Simulation summary

According to transition-state theory on rev-vdW-DF2//r²SCAN+rVV10, the reaction NiCp2 → C10H9Ni* + H* (by C-H scission; NiCp2 = bis(cyclopentadienyl)nickel) at a full inhibitor layer of aniline (bound by aniline → C6H6N* + ½ H2; 1.9 per nm²), less one molecule per cell, on clean Ru(0001) surface (1.57 nm² slab cell, gas phase at 10 Pa) (remark: not checked against measurements; a higher saddle may lie on the way; assumes that the H is carried off; with estimated vibrations) has a log10 of the net rate per site in s⁻¹ at 150 °C, ignoring competing reactions of 4.3, a log10 of the net rate per site in s⁻¹ at 250 °C, ignoring competing reactions of 4.2 and a log10 of the net rate per site in s⁻¹ at 350 °C, ignoring competing reactions of 4.2. According to HSE06-D3(BJ)//r²SCAN+rVV10, the reaction [C8H17O3P]H* + MoO2Cl2 → [C8H17O3P]MoO2Cl* + HCl at a full inhibitor layer of octylphosphonic acid (bound by OctPO3H2 + OH* → PC8H18O3* + H2O; 4.1 per nm²) on amorphous SiO2 with 4.1 OH per nm² (1.45 nm² cell) (remark: not checked against measurements; an unconfirmed saddle; one patch of a glass that a learned potential made; the slab has a lower form) has an apparent barrier (transition state vs. separated reactants) of 0.34 eV and an activation barrier relative to the adsorbed state of 0.93 eV. According to transition-state theory on r²SCAN+rVV10, the reaction F* + Hf(MeCp)2Me(OMe) → OMe* + Hf(MeCp)2MeF (Hf(MeCp)2Me(OMe) = methoxo(methyl)bis(methylcyclopentadienyl)hafnium) on amorphous HfO2 with 6.7 F per nm² (1.19 nm² cell, gas at 10 Pa) (remark: this method missed its lab check on sticking probabilities; one patch of a glass that a learned potential made; the saddle may be that of another motion; the slab has a lower form) has an Arrhenius activation energy for reaction from the adsorbed state (250 °C) of 0.91 eV, a log10 of the first-order pre-exponential factor for reaction of the adsorbed species in s⁻¹ at 250 °C of 12.3, a log10 of the first-order rate constant for reaction of the adsorbed species, in s⁻¹, at 250 °C of 3.5, a log10 of the backward rate constant (s⁻¹) at 250 °C of 8.2 and a log10 of the reaction probability at 250 °C of 0.0. According to rev-vdW-DF2//r²SCAN+rVV10, MoCl5 adsorbed on a full inhibitor layer of FC6H4NH2 (bound by FC6H4NH2 → C6H5NF* + ½ H2; 2.7 per nm²), less one molecule per cell, on clean W(110) surface (in-plane cell area 1.48 nm²) (remark: not checked against measurements) has an adsorption energy of the intact molecule, negative when bound of -4.65 eV. According to transition-state theory on optB88-vdW//r²SCAN+rVV10, tricarbonyl(trimethylenemethane)ruthenium adsorbed on a full inhibitor layer of 1-octanethiol (bound by OctSH → C8H17S* + ½ H2; 5.6 per nm²), less one molecule per cell, on clean TiN(100) surface (1.78 nm² slab cell, gas phase at 10 Pa) (remark: not checked against measurements; its electronic state is in doubt; the reference layer relaxed to a lower form; with estimated vibrations) has a log₁₀ of the equilibrium fractional surface coverage of the undissociated molecule at 250 °C, reactions excluded of -8.4. According to optB88-vdW//r²SCAN+rVV10, the reaction [C4H9S]* + MoO2Cl2 → Cl* + [C4H9S]MoO2Cl at a full inhibitor layer of butanethiol (bound by BuSH → C4H9S* + ½ H2; 5.0 per nm²) on Mo(110), with half a layer of O in threefold hollows (2×1) (1.82 nm² cell) (remark: not checked against measurements) has an energy of the adsorbed products relative to the separated reactants of 0.73 eV. At the transition-state theory on rev-vdW-DF2//r²SCAN+rVV10 level, the reaction Ru(EtCp)2 → Ru(EtCp)* + EtCp* (Ru(EtCp)2 = bis(ethylcyclopentadienyl)ruthenium) on bare Cu(100) (1.01 nm² cell, gas at 10 Pa) (remark: this method missed its lab check on sticking probabilities; crowded by its periodic images; with estimated vibrations) shows a log10 of the net rate per site in s⁻¹ at 150 °C, ignoring competing reactions of -12.1, a log10 of the net rate per site in s⁻¹ at 250 °C, ignoring competing reactions of -10.0, a log10 of the net rate per site in s⁻¹ at 350 °C, ignoring competing reactions of -8.4 and a log10 of the net rate per site in s⁻¹ at 450 °C, ignoring competing reactions of -7.3.